{"formula": "TiPbI₆", "sg": "P3̄1c", "xc": "DD-r2SCANH with spin-orbit coupling", "Eg^dir − Eg (DD-r2SCANH) [eV]": 0.00}